Simulation summary

| Compound | Symmetry | Functional | Conduction-band effective mass [m₀] |
|---|---|---|---|
| Cd₄MgS₃Te₂ | R3m, #160 | r2SCAN meta-GGA | 0.13 |
| ZnCdSn₃O₈ | Cm, #8 | SOGGA | 0.22 |